First-principles data

ZnO:Nb (P6₃mc) with [Nb] = 5.9×10²⁰ cm⁻³ (1.39% of Zn sites), periodic neutral dopants, r2SCAN lattice of the undoped material, dopant site symmetry m, SOC not included by LAK on r²SCAN geometries (remark: not checked against measurements; another form is close in energy, and other methods may prefer it) => Nb contribution to the conduction band minimum 0.7 %, conduction band edge spin splitting (minority minus majority) 0.010 eV
nitrided SiO2 film on the Si(001) substrate, Si dangling bond (backed by three Si) with added Cl (charge 0; 0.4 Å into the Si from the interface; nearest its centre are Cl at 1.0 Å, Si at 1.0 Å and Si at 2.8 Å) in a stack by PBEsol on HSE06 geometries (remark: atoms' shifts narrowly missed their lab check; one small model of the interface) => initial-state contribution to the defect-induced Si 2p binding-energy shift of an atom 1.0 Å from the defect's center 0.71 eV, initial-state contribution to the defect-induced Si 2p binding-energy shift of an atom 2.8 Å from the defect's center -0.07 eV, initial-state contribution to the defect-induced Si 2p binding-energy shift of an atom 2.9 Å from the defect's center -0.03 eV, initial-state contribution to the defect-induced Si 2p binding-energy shift of an atom 3.0 Å from the defect's center 0.09 eV, initial-state contribution to the defect-induced O 1s binding-energy shift of an atom 3.4 Å from the defect's center -0.01 eV, initial-state O 1s core-level shift (CLS) in binding energy due to the defect for a single atom at 3.5 Å from its centre (lower in value of 2 inequivalent sites there) -0.12 eV
Al2Pt in #225, vacancy-mediated migration of rhodium, Al sublattice, paired with V_Al, rich limits at the elemental references or the onset of spontaneous vacancy formation, other compounds not considered by optB86b-vdW on r²SCAN geometries (remark: the same calculation in r2SCAN missed its lab check; diffusion in real samples may be far faster) => activation energy of diffusion with equilibrium vacancies, Pt-rich 2.08 eV, activation energy of diffusion with equilibrium vacancies, Al-rich 3.41 eV
reaction Pt(CH3)3(Cp)* → Pt(CH3)3* + (Cp)* on Si-terminated PtSi(011) (axes b < a < c) precovered with 5.7 I per nm², in-plane cell area 1.58 nm² by RPBE//rev-vdW-DF2 (remark: the surface itself rearranges; the layer rearranges into a higher form than its reference, and a lower one may exist) => apparent activation energy relative to the gas-phase reactant 2.50 eV
C vacancy near the SiO2/4H-SiC(11-20) interface, 4H-SiC side of interface 1, depth 6.9 Å, site with 4 Si neighbors by HISS (remark: one site in one model; the same calculation in HSE06 missed its lab check) => effective correlation energy U for defect charge q = +1 0.08 eV, effective correlation energy U for defect charge q = 0 1.22 eV, effective correlation energy U for defect charge q = -1 -0.18 eV
ordered Mg0.25Zn0.75Se in #215, vanadium incorporated on the zinc sublattice, ordered phase of the alloy by HSE06 => r_min(V–Se), charge state q = +1 2.44 Å, vanadium displacement from the lattice site in the +1 charge state 0.01 Å, r_min(V–Se), charge state q = 0 2.53 Å, vanadium displacement from the lattice site in the 0 charge state 0.13 Å
gaseous SeO2F, name: fluorodioxoselenium by binary-encounter-Bethe (BEB) theory on G0W0 levels//ωB97X-D3(BJ) (remark: this method missed its lab check) => peak value of the total electron ionisation cross-section Q_ion 7.25 Å²
V at the coincidence interface of Mo(001) with TiN(001), one solute atom per 0.79 nm², matched at 8:9 surface cells, rotated by 45°, TiN strained by -0.7% and -0.7% by r2SCAN (remark: not checked against measurements; an idealized interface, with no sites tried inside the TiN) => ΔE_seg (free surface) for a solute moving from a bulk Mo substitutional site onto the Mo fracture surface, negative if bound -0.06 eV